Relaxed structures from a DFT study of interstitial C near the interface of SiO2 on 4H-SiC(11-20)

They can include metastable forms and reference structures, such as a clean host or a free molecule. Learned potentials proposed many of the starting structures, and made any amorphous part.

A periodic cell (C81H4O57Si106, charge +1, net moment 1 μB), relaxed in r2SCAN:
248
Lattice="10.6618 0 0 0 10.0772 0 0.455 0.5969 26.1351" pbc="T T T"
C 8.126 2.083 0.532
C 2.882 2.084 0.616
C 4.546 7.085 0.641
C 6.413 9.523 0.641
Si 2.898 0.172 0.705
Si 8.138 0.172 0.727
C 0.949 4.521 0.737
Si 4.585 5.195 0.709
C 10.063 7.261 0.68
Si 6.344 7.627 0.66
Si 1.116 2.643 0.826
Si 6.347 2.72 0.779
C 6.353 4.593 0.802
Si 9.94 5.367 0.763
Si 1.154 7.781 0.851
C 1.139 9.676 0.879
Si 9.034 2.742 2.141
Si 5.486 0.159 2.198
Si 3.736 2.697 2.225
C 3.698 4.581 2.238
C 7.282 7.119 2.213
Si 9.06 7.786 2.221
C 3.728 9.622 2.245
C 9.053 9.667 2.245
Si 0.161 0.195 2.347
C 0.142 2.073 2.255
C 5.488 2.05 2.272
C 9.05 4.638 2.252
Si 1.924 5.2 2.277
Si 7.264 5.235 2.301
C 1.967 7.095 2.328
Si 3.735 7.722 2.251
C 8.162 2.102 3.722
C 6.39 9.627 3.744
Si 2.83 0.181 3.79
Si 8.154 0.206 3.779
C 2.816 2.077 3.752
Si 1.042 2.711 3.812
Si 6.378 2.699 3.798
C 1.038 4.591 3.807
C 6.37 4.587 3.809
Si 4.598 5.218 3.792
Si 9.925 5.231 3.806
C 4.624 7.112 3.774
C 9.93 7.13 3.768
Si 1.048 7.738 3.835
Si 6.398 7.743 3.771
C 1.055 9.627 3.838
Si 5.491 0.181 5.307
C 0.149 2.08 5.329
C 5.487 2.075 5.322
Si 3.709 2.7 5.313
Si 9.037 2.711 5.304
C 3.707 4.589 5.32
C 9.038 4.597 5.328
Si 1.934 5.222 5.347
Si 7.26 5.224 5.343
C 1.94 7.114 5.347
C 7.269 7.119 5.311
Si 3.719 7.739 5.321
Si 9.04 7.75 5.321
C 3.716 9.628 5.314
C 9.037 9.641 5.315
Si 0.154 0.186 5.359
C 2.814 2.077 6.843
C 8.146 2.082 6.842
C 4.602 7.115 6.848
C 6.372 9.63 6.845
Si 2.819 0.182 6.862
Si 8.146 0.187 6.859
Si 1.038 2.705 6.877
Si 6.368 2.702 6.869
C 1.04 4.591 6.873
C 6.371 4.591 6.869
Si 4.597 5.221 6.867
Si 9.927 5.226 6.87
C 9.93 7.122 6.853
Si 1.045 7.742 6.882
Si 6.376 7.742 6.855
C 1.041 9.631 6.88
C 5.475 2.077 8.401
C 10.804 2.081 8.411
Si 3.698 2.7 8.391
Si 9.029 2.705 8.397
C 3.705 4.588 8.396
C 9.037 4.593 8.396
Si 1.931 5.222 8.416
Si 7.261 5.223 8.408
C 1.934 7.117 8.406
C 7.265 7.117 8.386
Si 3.71 7.739 8.389
Si 9.039 7.744 8.398
C 3.702 9.627 8.392
C 9.03 9.633 8.393
Si 5.477 10.26 8.395
Si 10.806 10.264 8.416
C 2.8 2.072 9.913
C 8.133 2.079 9.931
C 6.372 4.59 9.942
Si 4.597 5.217 9.94
Si 9.928 5.223 9.935
C 4.603 7.111 9.908
C 9.934 7.118 9.928
Si 1.043 7.744 9.945
Si 6.378 7.741 9.926
C 1.026 9.635 9.949
C 6.359 9.631 9.93
Si 2.804 10.256 9.935
Si 8.135 10.261 9.934
Si 1.027 2.704 9.963
Si 6.357 2.701 9.951
C 1.041 4.591 9.95
Si 3.679 2.693 11.449
Si 3.712 7.726 11.44
C 5.455 2.08 11.491
C 10.783 2.094 11.519
Si 9.013 2.705 11.474
C 3.705 4.575 11.47
C 9.043 4.593 11.465
Si 1.938 5.223 11.491
Si 7.266 5.22 11.479
C 1.937 7.117 11.469
C 7.288 7.117 11.451
Si 9.058 7.749 11.472
C 3.688 9.616 11.468
C 9.016 9.635 11.467
Si 5.452 10.265 11.47
Si 10.791 10.271 11.492
C 2.743 2.047 12.924
C 4.654 7.048 12.907
C 8.091 2.06 13.002
C 6.384 4.583 13.031
Si 4.603 5.172 13.017
Si 9.955 5.244 12.986
C 9.957 7.126 13.016
Si 1.076 7.756 13.023
Si 6.389 7.751 12.963
C 1.004 9.632 13.024
C 6.312 9.642 13
Si 2.77 10.246 13.004
Si 8.09 10.239 13.002
Si 1.026 2.738 13.074
Si 6.338 2.701 13.052
C 1.086 4.634 13.061
Si 8.979 2.743 14.45
Si 3.854 7.692 14.402
Si 3.571 2.605 14.452
C 9.039 4.622 14.494
Si 7.286 5.31 14.515
C 2.074 7.218 14.539
C 7.263 7.169 14.509
Si 9.022 7.713 14.545
C 3.723 9.534 14.493
C 8.991 9.569 14.483
Si 10.7 10.23 14.526
C 10.725 2.048 14.594
C 5.36 2.052 14.58
C 3.725 4.51 14.599
Si 1.993 5.338 14.613
Si 5.451 10.234 14.594
H 8.499 9.948 15.387
H 2.869 2.09 15.643
O 4.747 7.265 15.737
O 0.962 5.067 15.842
O 3.063 9.486 15.821
O 6.197 9.472 15.847
O 5.466 2.706 15.895
O 6.427 5.02 15.878
Si 10.016 5.32 15.935
O 9.698 6.931 15.873
O 0.562 9.481 15.881
O 8.45 2.345 15.969
O 0.343 2.44 16.002
Si 4.979 4.298 16.002
Si 6.281 7.823 15.966
Si 1.783 8.419 15.965
Si 9.685 2.804 16.946
O 9.605 4.422 17.238
O 1.645 7.605 17.345
O 4.318 4.617 17.435
O 6.898 7.473 17.426
O 9.681 2.034 18.334
Si 1.679 7.748 18.944
Si 7.083 8.128 18.898
Si 4.515 4.227 18.979
O 8.528 8.875 18.969
O 5.774 9.07 19.119
O 4.113 2.693 19.228
O 3.263 7.939 19.261
O 6.074 4.347 19.365
O 0.572 8.867 19.359
O 3.542 10.352 19.634
O 1.323 6.414 19.804
Si 4.335 8.987 19.848
Si 9.276 2.069 19.889
O 3.623 5.152 19.939
Si 9.77 9.171 19.984
O 1.73 2.128 20.148
O 7.723 2.421 20.1
O 7.075 7.07 20.114
Si 3.292 1.728 20.197
O 9.661 0.627 20.468
Si 6.847 3.666 20.611
O 10.105 3.174 20.729
Si 2.374 5.683 20.803
Si 0.948 3.003 21.245
O 7.694 4.847 21.301
O 9.612 8.33 21.351
O 4.575 8.636 21.411
O 1.61 4.446 21.509
Si 7.032 6.298 21.526
O 5.81 3.197 21.738
O 3.696 1.769 21.767
O 2.922 6.64 22
O 5.51 6.262 22.097
Si 4.337 7.351 22.361
Si 4.983 2.175 22.638
O 1.009 2.223 22.693
O 7.886 6.986 22.703
Si 8.841 8.268 22.753
O 5.868 0.894 23.007
O 7.967 9.567 23.128
Si 7.167 0.638 23.933
O 8.084 1.987 23.943
O 4.386 7.887 23.893
O 9.93 8.001 23.922
O 4.528 2.884 24.015
Si 0.917 2.988 24.079
O 10.131 3.627 24.236
O 2.204 3.9 24.426
O 7.652 4.527 24.434
Si 8.643 3.242 24.79
O 0.732 9.948 24.784
Si 3.689 3.633 25.141
Si 10.168 8.846 25.247
Si 3.968 8.378 25.362
O 6.465 10.479 25.408
O 0.992 2.075 25.538
O 4.316 5.086 25.526
Si 7.789 5.784 25.492
O 7.455 7.408 25.469
O 3.876 10.022 25.515
O 9.06 9.99 25.536
H 6.034 2.877 25.745
O 9.4 5.657 25.666
O 2.439 7.857 25.663
C 0.866 0.67 25.847
H 1.938 5.52 26.009

A periodic cell (C81H4O57Si106, charge +2), relaxed in r2SCAN:
248
Lattice="10.6618 0 0 0 10.0772 0 0.455 0.5969 26.1351" pbc="T T T"
C 8.123 2.082 0.544
C 2.876 2.08 0.615
C 4.565 7.081 0.636
C 6.446 9.508 0.619
Si 2.922 0.179 0.702
Si 8.146 0.183 0.741
Si 4.594 5.189 0.703
C 10.071 7.236 0.699
Si 6.365 7.616 0.663
Si 6.349 2.722 0.777
C 0.978 4.566 0.756
C 6.363 4.595 0.795
Si 9.943 5.353 0.781
Si 1.169 7.729 0.846
C 1.11 9.639 0.798
Si 1.18 2.745 0.924
Si 9.026 2.747 2.146
Si 5.503 0.155 2.19
C 0.145 2.083 2.237
Si 3.752 2.701 2.243
C 3.713 4.582 2.239
C 7.293 7.119 2.217
Si 3.753 7.718 2.25
Si 9.066 7.786 2.24
C 3.728 9.621 2.229
C 9.063 9.672 2.248
Si 0.159 0.214 2.316
C 5.494 2.047 2.267
C 9.057 4.634 2.259
Si 1.951 5.218 2.309
Si 7.269 5.235 2.305
C 1.984 7.101 2.333
C 8.168 2.103 3.722
C 6.396 9.628 3.737
Si 2.839 0.186 3.789
Si 8.161 0.21 3.788
C 2.823 2.08 3.752
Si 1.055 2.72 3.831
Si 6.385 2.7 3.803
C 1.048 4.596 3.811
C 6.38 4.588 3.808
Si 4.612 5.221 3.8
Si 9.932 5.233 3.817
C 4.634 7.115 3.771
C 9.94 7.132 3.771
Si 1.055 7.743 3.838
Si 6.407 7.744 3.778
C 1.062 9.634 3.794
Si 0.158 0.189 5.347
Si 5.497 0.185 5.31
C 0.154 2.081 5.322
C 5.493 2.078 5.319
Si 3.719 2.706 5.323
Si 9.041 2.716 5.311
C 3.715 4.594 5.319
C 9.046 4.6 5.33
Si 7.268 5.227 5.35
C 1.947 7.121 5.343
C 7.277 7.121 5.311
Si 3.727 7.743 5.325
Si 9.047 7.751 5.33
C 3.721 9.631 5.306
C 9.044 9.643 5.312
Si 1.943 5.228 5.359
C 2.82 2.081 6.84
C 8.152 2.086 6.839
C 4.609 7.119 6.845
C 6.378 9.633 6.84
Si 2.825 0.187 6.862
Si 8.152 0.192 6.864
Si 1.046 2.71 6.883
Si 6.375 2.707 6.874
C 1.047 4.596 6.873
C 6.378 4.595 6.868
Si 4.605 5.226 6.874
Si 9.934 5.23 6.878
C 9.938 7.125 6.853
Si 1.051 7.747 6.885
Si 6.383 7.746 6.86
C 1.048 9.636 6.863
Si 0.15 0.191 8.413
C 0.148 2.085 8.406
C 5.481 2.082 8.398
Si 3.705 2.705 8.396
Si 9.035 2.711 8.401
C 3.712 4.593 8.395
C 9.043 4.598 8.396
Si 1.938 5.227 8.422
Si 7.268 5.228 8.413
C 1.94 7.122 8.402
C 7.271 7.122 8.385
Si 3.716 7.744 8.392
Si 9.045 7.749 8.403
C 3.708 9.632 8.386
C 9.037 9.637 8.389
Si 5.483 10.265 8.396
C 2.806 2.077 9.91
C 8.139 2.084 9.926
C 1.047 4.596 9.949
C 6.378 4.595 9.941
Si 4.603 5.223 9.944
Si 9.935 5.229 9.939
C 4.609 7.116 9.906
C 9.94 7.123 9.927
Si 1.049 7.749 9.947
Si 6.383 7.747 9.929
C 1.032 9.64 9.941
C 6.365 9.636 9.926
Si 2.809 10.262 9.935
Si 8.141 10.266 9.935
Si 1.034 2.709 9.965
Si 6.364 2.707 9.954
Si 3.685 2.699 11.45
C 7.294 7.123 11.449
Si 3.717 7.732 11.441
C 5.46 2.085 11.488
C 10.789 2.099 11.514
Si 9.019 2.711 11.473
C 3.711 4.581 11.469
C 9.049 4.598 11.464
Si 1.945 5.229 11.494
Si 7.272 5.226 11.481
C 1.943 7.122 11.467
Si 9.064 7.754 11.475
C 3.693 9.622 11.464
C 9.022 9.64 11.463
Si 5.457 10.271 11.471
Si 10.796 10.277 11.49
C 2.749 2.054 12.922
C 4.66 7.054 12.906
C 8.096 2.065 12.995
C 6.39 4.589 13.03
Si 4.609 5.178 13.019
Si 9.961 5.25 12.987
C 9.963 7.132 13.015
Si 1.081 7.762 13.023
Si 6.394 7.758 12.963
C 1.01 9.638 13.019
C 6.317 9.648 12.998
Si 8.095 10.245 13.001
Si 2.775 10.252 13.003
Si 1.032 2.744 13.072
Si 6.343 2.707 13.052
C 1.091 4.641 13.06
Si 8.983 2.749 14.441
Si 3.859 7.699 14.402
Si 3.576 2.611 14.452
C 9.044 4.628 14.492
Si 7.293 5.316 14.515
C 2.079 7.225 14.538
C 7.269 7.176 14.508
Si 9.028 7.719 14.546
C 3.729 9.541 14.491
C 8.996 9.575 14.48
Si 10.704 10.237 14.522
C 5.366 2.059 14.578
C 10.729 2.054 14.586
C 3.73 4.517 14.598
Si 1.998 5.345 14.615
Si 5.456 10.242 14.593
H 8.504 9.956 15.383
H 2.873 2.095 15.641
O 4.753 7.272 15.736
O 0.968 5.072 15.844
O 3.069 9.494 15.818
O 6.203 9.479 15.845
O 5.471 2.714 15.893
O 6.434 5.028 15.878
Si 10.021 5.323 15.936
O 9.702 6.935 15.873
O 0.567 9.49 15.877
O 8.448 2.349 15.956
O 0.345 2.445 15.994
Si 4.985 4.306 15.999
Si 6.287 7.832 15.963
Si 1.788 8.429 15.962
Si 9.683 2.804 16.933
O 9.608 4.419 17.237
O 1.65 7.62 17.345
O 4.325 4.628 17.433
O 6.905 7.487 17.425
O 9.665 2.013 18.312
Si 1.681 7.761 18.941
Si 7.087 8.148 18.892
Si 4.524 4.234 18.973
O 8.531 8.896 18.976
O 5.775 9.087 19.12
O 4.177 2.683 19.214
O 3.268 7.937 19.268
O 6.075 4.39 19.381
O 0.58 8.883 19.366
O 3.523 10.354 19.639
O 1.319 6.428 19.803
Si 4.335 8.997 19.842
Si 9.267 2.075 19.863
O 3.6 5.121 19.94
Si 9.777 9.192 19.982
O 1.757 2.194 20.088
O 7.716 2.431 20.092
O 7.082 7.091 20.112
Si 3.306 1.747 20.166
O 9.665 0.647 20.474
Si 6.855 3.684 20.607
O 10.102 3.202 20.672
Si 2.367 5.694 20.797
Si 0.944 3.038 21.181
O 7.708 4.859 21.303
O 9.622 8.352 21.359
O 4.58 8.648 21.41
O 1.586 4.472 21.524
Si 7.032 6.306 21.51
O 3.689 1.797 21.748
O 5.829 3.213 21.75
O 2.925 6.645 21.997
O 5.51 6.261 22.083
Si 4.343 7.354 22.342
O 0.987 2.215 22.615
Si 4.981 2.184 22.613
O 7.869 7 22.702
Si 8.835 8.27 22.744
O 5.858 0.892 22.986
O 7.994 9.575 23.166
Si 7.154 0.65 23.906
O 8.081 1.987 23.946
O 4.401 7.885 23.885
O 9.909 7.976 23.933
Si 0.922 2.925 24.02
O 4.528 2.865 24.013
O 10.165 3.566 24.312
O 7.682 4.521 24.434
O 2.183 3.829 24.453
O 0.831 9.805 24.726
Si 8.648 3.225 24.805
Si 3.691 3.619 25.13
Si 10.159 8.768 25.274
O 1.015 1.846 25.378
Si 3.993 8.362 25.354
O 6.491 10.462 25.392
O 4.306 5.073 25.528
Si 7.814 5.778 25.489
O 7.502 7.411 25.479
O 3.876 10.014 25.516
O 9.26 10.079 25.582
C 1.115 10.639 25.648
H 6.039 2.877 25.74
O 9.427 5.643 25.669
O 2.467 7.827 25.666
H 1.971 5.547 26.024

A periodic cell (C81H4O57Si106, charge +2), relaxed in r2SCAN:
248
Lattice="10.6618 0 0 0 10.0772 0 0.455 0.5969 26.1351" pbc="T T T"
C 8.123 2.082 0.544
C 2.876 2.08 0.614
C 4.565 7.081 0.636
C 6.446 9.507 0.618
Si 2.921 0.178 0.702
Si 8.145 0.182 0.74
Si 4.594 5.189 0.702
C 10.071 7.235 0.699
Si 6.365 7.615 0.662
Si 6.349 2.721 0.776
C 0.978 4.566 0.756
C 6.363 4.594 0.794
Si 9.943 5.352 0.781
Si 1.17 7.728 0.846
C 1.109 9.638 0.798
Si 1.18 2.746 0.925
Si 9.026 2.747 2.146
Si 5.503 0.155 2.189
C 0.145 2.083 2.237
Si 3.752 2.701 2.243
C 3.713 4.582 2.239
C 7.294 7.118 2.217
Si 3.753 7.718 2.25
Si 9.066 7.785 2.24
C 3.728 9.62 2.229
C 9.063 9.671 2.248
Si 0.159 0.213 2.315
C 5.495 2.046 2.267
C 9.057 4.633 2.259
Si 1.952 5.218 2.309
Si 7.269 5.234 2.304
C 1.984 7.1 2.333
C 8.168 2.103 3.722
C 6.396 9.628 3.736
Si 2.839 0.185 3.788
Si 8.161 0.209 3.788
C 2.823 2.079 3.752
Si 1.056 2.72 3.831
Si 6.385 2.7 3.803
C 1.048 4.595 3.811
C 6.38 4.587 3.808
Si 4.612 5.22 3.8
Si 9.932 5.232 3.817
C 4.634 7.115 3.771
C 9.941 7.131 3.771
Si 1.056 7.743 3.838
Si 6.407 7.743 3.778
C 1.062 9.634 3.794
Si 0.158 0.188 5.347
Si 5.497 0.185 5.309
C 0.154 2.081 5.322
C 5.494 2.077 5.319
Si 3.719 2.706 5.323
Si 9.041 2.716 5.311
C 3.715 4.593 5.319
C 9.046 4.6 5.33
Si 7.269 5.226 5.349
C 1.948 7.121 5.343
C 7.278 7.121 5.311
Si 3.727 7.742 5.324
Si 9.047 7.751 5.33
C 3.722 9.631 5.305
C 9.044 9.643 5.311
Si 1.943 5.228 5.359
C 2.821 2.081 6.84
C 8.152 2.085 6.839
C 4.609 7.119 6.845
C 6.378 9.633 6.84
Si 2.825 0.187 6.862
Si 8.152 0.191 6.863
Si 1.046 2.709 6.883
Si 6.376 2.706 6.874
C 1.048 4.595 6.872
C 6.379 4.594 6.868
Si 4.605 5.225 6.873
Si 9.934 5.23 6.877
C 9.938 7.125 6.853
Si 1.052 7.747 6.885
Si 6.383 7.745 6.86
C 1.048 9.635 6.862
C 0.149 2.084 8.406
C 5.482 2.082 8.398
Si 3.705 2.705 8.396
Si 9.036 2.71 8.4
C 3.712 4.593 8.395
C 9.043 4.597 8.396
Si 1.938 5.227 8.422
Si 7.268 5.227 8.413
C 1.94 7.122 8.402
C 7.272 7.122 8.385
Si 3.716 7.743 8.392
Si 9.045 7.748 8.403
C 3.708 9.631 8.386
C 9.037 9.637 8.389
Si 0.15 10.268 8.412
Si 5.483 10.264 8.396
C 2.807 2.076 9.91
C 8.139 2.084 9.926
C 1.048 4.595 9.949
C 6.379 4.594 9.941
Si 4.604 5.223 9.943
Si 9.935 5.228 9.939
C 4.609 7.116 9.906
C 9.94 7.123 9.927
Si 1.049 7.749 9.947
Si 6.384 7.746 9.929
C 1.032 9.64 9.94
C 6.365 9.635 9.926
Si 2.81 10.261 9.935
Si 8.141 10.266 9.935
Si 1.034 2.709 9.965
Si 6.364 2.706 9.954
Si 3.685 2.699 11.45
C 7.294 7.122 11.449
Si 3.718 7.732 11.441
C 5.461 2.085 11.488
C 10.789 2.099 11.515
Si 9.02 2.71 11.473
C 3.711 4.58 11.469
C 9.049 4.598 11.464
Si 1.945 5.229 11.494
Si 7.273 5.226 11.481
C 1.943 7.122 11.467
Si 9.064 7.754 11.475
C 3.693 9.621 11.464
C 9.023 9.64 11.463
Si 5.457 10.27 11.47
Si 10.797 10.277 11.49
C 2.749 2.053 12.922
C 4.66 7.054 12.906
C 8.096 2.064 12.994
C 6.39 4.589 13.03
Si 4.609 5.178 13.019
Si 9.961 5.25 12.987
C 9.963 7.132 13.015
Si 1.081 7.762 13.023
Si 6.394 7.757 12.963
C 1.01 9.637 13.019
C 6.317 9.648 12.998
Si 8.095 10.245 13.001
Si 2.776 10.252 13.003
Si 1.033 2.744 13.072
Si 6.344 2.707 13.052
C 1.092 4.64 13.06
Si 8.984 2.749 14.441
Si 3.859 7.698 14.402
Si 3.577 2.611 14.452
C 9.045 4.627 14.492
Si 7.293 5.316 14.515
C 2.079 7.224 14.538
C 7.269 7.175 14.508
Si 9.029 7.718 14.546
C 3.73 9.54 14.491
C 8.996 9.574 14.48
Si 10.704 10.236 14.522
C 5.366 2.059 14.579
C 10.729 2.053 14.587
C 3.73 4.516 14.598
Si 1.998 5.344 14.615
Si 5.457 10.242 14.593
H 8.503 9.956 15.382
H 2.873 2.094 15.641
O 4.754 7.271 15.736
O 0.968 5.071 15.844
O 3.069 9.493 15.819
O 6.204 9.479 15.846
O 5.471 2.713 15.894
O 6.434 5.027 15.878
Si 10.022 5.323 15.936
O 9.703 6.934 15.873
O 0.568 9.49 15.877
O 8.449 2.348 15.956
O 0.345 2.444 15.995
Si 4.986 4.305 15.999
Si 6.287 7.831 15.963
Si 1.788 8.428 15.962
Si 9.683 2.803 16.933
O 9.609 4.418 17.237
O 1.65 7.619 17.345
O 4.326 4.627 17.434
O 6.905 7.487 17.425
O 9.663 2.013 18.312
Si 1.683 7.759 18.941
Si 7.089 8.145 18.892
Si 4.526 4.233 18.973
O 8.533 8.893 18.977
O 5.777 9.085 19.121
O 4.176 2.683 19.215
O 3.269 7.936 19.267
O 6.078 4.386 19.379
O 0.582 8.881 19.367
O 3.526 10.353 19.637
O 1.321 6.426 19.802
Si 4.336 8.996 19.842
Si 9.268 2.073 19.864
O 3.606 5.123 19.942
Si 9.779 9.19 19.983
O 1.756 2.191 20.087
O 7.717 2.427 20.097
O 7.084 7.088 20.111
Si 3.305 1.745 20.166
O 9.668 0.645 20.474
Si 6.855 3.681 20.607
O 10.103 3.202 20.672
Si 2.37 5.692 20.797
Si 0.945 3.037 21.18
O 7.708 4.856 21.304
O 9.623 8.351 21.36
O 4.58 8.648 21.41
O 1.589 4.47 21.521
Si 7.033 6.304 21.51
O 3.687 1.794 21.749
O 5.825 3.212 21.747
O 2.926 6.644 21.998
O 5.511 6.261 22.084
Si 4.343 7.353 22.343
O 0.987 2.215 22.614
Si 4.98 2.183 22.613
O 7.871 6.998 22.702
Si 8.836 8.268 22.744
O 5.858 0.891 22.985
O 7.993 9.573 23.165
Si 7.154 0.649 23.905
O 8.081 1.986 23.945
O 4.402 7.885 23.885
O 9.909 7.974 23.934
Si 0.922 2.924 24.02
O 4.527 2.863 24.013
O 10.165 3.564 24.311
O 7.682 4.521 24.433
O 2.183 3.829 24.452
O 0.831 9.802 24.726
Si 8.648 3.224 24.804
Si 3.691 3.619 25.13
Si 10.158 8.766 25.275
O 1.016 1.844 25.375
Si 3.994 8.362 25.354
O 6.491 10.461 25.391
O 4.306 5.073 25.528
Si 7.814 5.778 25.488
O 7.502 7.41 25.479
O 3.877 10.014 25.516
O 9.259 10.078 25.581
C 1.115 10.637 25.647
H 6.04 2.875 25.739
O 9.427 5.642 25.669
O 2.467 7.826 25.665
H 1.971 5.547 26.024

A periodic cell (C81H4O57Si106, charge +2), relaxed in r2SCAN:
248
Lattice="10.6618 0 0 0 10.0772 0 0.455 0.5969 26.1351" pbc="T T T"
C 8.149 2.078 0.507
Si 2.924 0.197 0.645
C 2.856 2.084 0.582
C 4.595 7.077 0.608
C 6.461 9.533 0.63
Si 8.181 0.17 0.722
Si 4.599 5.184 0.706
C 1.075 9.59 0.733
Si 1.057 2.638 0.769
Si 6.367 2.709 0.753
C 0.974 4.519 0.786
C 6.379 4.62 0.795
C 9.999 7.135 0.771
Si 1.104 7.648 0.793
Si 6.356 7.67 0.773
Si 9.955 5.264 0.862
Si 5.49 0.173 2.189
Si 3.724 2.689 2.2
Si 9.035 2.7 2.161
C 3.713 4.576 2.23
Si 3.731 7.72 2.236
C 3.71 9.623 2.196
Si 0.13 0.197 2.296
C 0.151 2.055 2.255
C 5.493 2.059 2.25
C 9.035 4.585 2.301
Si 1.936 5.18 2.287
Si 7.268 5.219 2.337
C 1.961 7.084 2.293
C 7.282 7.107 2.272
Si 9.058 7.759 2.31
C 9.048 9.645 2.257
C 2.822 2.069 3.737
C 8.152 2.078 3.729
C 6.375 9.62 3.736
Si 2.828 0.179 3.771
Si 8.146 0.192 3.797
Si 1.043 2.691 3.81
Si 6.373 2.686 3.803
C 1.045 4.575 3.811
C 6.364 4.574 3.818
Si 4.594 5.206 3.798
Si 9.931 5.202 3.842
C 4.609 7.106 3.763
C 9.938 7.105 3.807
Si 1.053 7.724 3.827
Si 6.38 7.737 3.812
C 1.053 9.613 3.766
Si 0.151 0.174 5.336
Si 5.481 0.175 5.313
C 0.151 2.065 5.323
C 5.483 2.065 5.319
Si 3.707 2.691 5.314
Si 9.036 2.693 5.317
C 3.706 4.579 5.319
C 9.035 4.579 5.345
C 1.937 7.103 5.336
C 7.265 7.107 5.327
Si 3.71 7.731 5.324
C 3.707 9.619 5.295
C 9.034 9.624 5.315
Si 1.933 5.208 5.357
Si 7.258 5.21 5.361
Si 9.038 7.734 5.353
C 2.813 2.067 6.837
C 8.143 2.068 6.845
C 4.598 7.105 6.844
C 6.367 9.619 6.842
Si 2.815 0.173 6.858
Si 8.143 0.175 6.869
Si 1.036 2.691 6.882
Si 6.367 2.69 6.877
C 1.039 4.579 6.875
C 6.368 4.578 6.874
Si 4.595 5.21 6.874
Si 9.926 5.211 6.889
C 9.929 7.107 6.867
Si 1.042 7.73 6.883
Si 6.371 7.731 6.873
C 1.038 9.618 6.855
C 5.474 2.066 8.401
C 10.804 2.069 8.41
Si 3.697 2.689 8.396
Si 9.028 2.693 8.408
C 3.704 4.578 8.397
C 9.034 4.58 8.405
Si 1.93 5.21 8.424
Si 7.26 5.211 8.42
C 1.932 7.106 8.402
C 7.263 7.106 8.393
Si 3.706 7.729 8.394
Si 9.037 7.732 8.414
C 3.699 9.616 8.383
C 9.028 9.62 8.393
Si 5.474 10.25 8.4
Si 10.804 10.253 8.412
C 2.8 2.061 9.912
C 8.132 2.068 9.935
C 6.371 4.578 9.946
Si 4.596 5.207 9.946
Si 9.928 5.212 9.947
C 4.601 7.1 9.907
C 9.933 7.106 9.934
Si 1.042 7.733 9.949
Si 6.376 7.731 9.935
C 1.025 9.624 9.941
C 6.358 9.62 9.929
Si 2.802 10.246 9.936
Si 8.134 10.25 9.941
Si 1.027 2.693 9.97
Si 6.357 2.69 9.959
C 1.041 4.58 9.952
Si 3.712 7.716 11.444
C 5.455 2.069 11.493
C 10.784 2.083 11.521
Si 3.68 2.683 11.454
Si 9.014 2.694 11.483
C 3.705 4.565 11.472
C 9.043 4.582 11.471
Si 1.939 5.213 11.497
Si 7.267 5.21 11.486
C 1.937 7.107 11.469
C 7.288 7.107 11.453
Si 9.058 7.738 11.481
C 3.687 9.606 11.465
C 9.017 9.624 11.468
Si 5.451 10.255 11.475
Si 10.791 10.261 11.493
C 2.744 2.038 12.926
C 4.656 7.038 12.908
C 8.094 2.05 13.009
C 6.385 4.573 13.035
Si 4.604 5.161 13.022
Si 9.957 5.233 12.994
C 9.959 7.116 13.02
Si 1.077 7.746 13.026
Si 6.39 7.742 12.968
C 1.005 9.623 13.023
C 6.312 9.632 13.002
Si 2.771 10.236 13.006
Si 8.09 10.23 13.007
Si 1.028 2.728 13.081
Si 6.34 2.691 13.059
C 1.087 4.624 13.064
Si 3.858 7.682 14.406
Si 3.573 2.595 14.457
Si 8.981 2.733 14.462
C 9.041 4.612 14.5
Si 7.291 5.301 14.518
C 2.077 7.209 14.539
C 7.267 7.16 14.509
C 3.727 9.524 14.493
C 8.992 9.56 14.485
Si 10.701 10.222 14.529
C 5.362 2.042 14.584
C 10.727 2.039 14.601
C 3.727 4.501 14.601
Si 1.996 5.329 14.618
Si 9.025 7.704 14.55
Si 5.453 10.225 14.599
H 8.5 9.941 15.388
H 2.869 2.08 15.646
O 4.754 7.256 15.74
O 0.965 5.057 15.846
O 3.064 9.479 15.819
O 5.468 2.698 15.899
O 6.433 5.011 15.88
Si 10.02 5.312 15.941
O 9.701 6.923 15.876
O 0.564 9.472 15.881
O 6.201 9.461 15.851
O 8.456 2.335 15.983
O 0.347 2.429 16.01
Si 4.984 4.291 16.003
Si 6.289 7.813 15.968
Si 1.785 8.412 15.962
Si 9.692 2.797 16.959
O 9.61 4.415 17.245
O 1.651 7.6 17.342
O 4.331 4.623 17.435
O 6.923 7.463 17.423
O 9.692 2.039 18.357
Si 1.707 7.769 18.935
Si 7.124 8.113 18.893
Si 4.52 4.261 18.984
O 8.577 8.842 18.981
O 5.826 9.064 19.123
O 3.289 7.976 19.238
O 4.02 2.77 19.274
O 6.086 4.318 19.366
O 0.616 8.9 19.361
O 3.63 10.388 19.604
O 1.346 6.444 19.806
Si 4.376 9.002 19.827
Si 9.294 2.07 19.913
O 3.694 5.262 19.927
Si 9.813 9.176 19.984
O 7.738 2.41 20.136
O 7.113 7.061 20.119
Si 3.277 1.722 20.212
O 1.695 2.024 20.223
O 9.655 0.617 20.489
Si 6.856 3.658 20.621
O 10.119 3.162 20.772
Si 2.405 5.701 20.783
Si 0.966 2.987 21.287
O 7.703 4.838 21.321
O 1.673 4.425 21.439
O 9.695 8.333 21.372
O 4.597 8.639 21.397
Si 7.054 6.294 21.526
O 3.7 1.741 21.781
O 5.812 3.203 21.755
O 2.932 6.646 22.007
O 5.537 6.266 22.105
Si 4.354 7.349 22.332
Si 4.979 2.172 22.634
O 7.907 6.997 22.713
Si 8.896 8.261 22.741
O 1.051 2.311 22.779
O 5.884 0.89 22.993
O 8.019 9.546 23.181
Si 7.181 0.642 23.898
O 8.118 1.968 23.94
O 4.426 7.881 23.876
O 4.527 2.854 24.03
O 10.065 3.77 24.039
O 9.924 7.97 23.99
Si 0.899 3.175 24.118
O 2.249 4.064 24.351
O 7.643 4.532 24.433
O 1.104 10.178 24.433
Si 8.689 3.251 24.727
Si 3.668 3.669 25.098
Si 3.992 8.355 25.333
O 6.52 10.425 25.386
O 4.36 5.087 25.521
Si 7.862 5.718 25.517
Si 9.472 8.314 25.477
O 3.9 9.999 25.494
O 0.805 2.465 25.606
O 7.834 7.54 25.602
O 2.451 7.825 25.624
O 9.293 9.93 25.625
C 1.192 10.317 25.564
H 6.049 2.887 25.718
O 9.459 5.59 25.701
H 1.911 5.524 26.029
